First-principles data

crystal & functional & remark & hopping barrier along the easiest diffusion direction [eV] & activation energy for adatom exchange with a surface atom [eV] \\
\hline
single W adatom on the Cu(100) surface alloy with 25 at.% Sn in the outermost layer & RPBE & not checked against measurements; the adatom is metastable, as it's lower once it enters or rearranges the surface; the added element's arrangement is assumed & 0.378 & 0.005 \\